Computed values

C on O's site near the interface of amorphous HfO2 on amorphous InGa3Zn2O8, 1.9 Å into the amorphous InGa3Zn2O8 from interface 1 by TASK (remark: one site in one model; one charge is only metastable; the glass itself may hold the carrier; includes a wider rearrangement of the stack; the same calculation in HSE06 missed its lab check) -> +4/+3 trap level above the valence band edge of amorphous InGa3Zn2O8 3.27 eV, +2/+1 trap level above the valence band edge of amorphous InGa3Zn2O8 3.21 eV, 0/-1 trap level above the valence band edge of amorphous InGa3Zn2O8 3.33 eV
defect complex of an oxygen vacancy and an added sulfur atom near the a-Al2O3/a-InGa3Zn2O8 heterointerface, within non-crystalline Al2O3, 0.7 Å from interface no. 1 by DFT-HSE06 (remark: one site in one model; a metastable level; the passivant doesn't stay bonded at the defect; includes a wider rearrangement of the stack; an unsure charge correction; its depth differs with its charge; this method missed its lab check) -> +5/+4 trap level above the valence band edge of amorphous InGa3Zn2O8 1.33 eV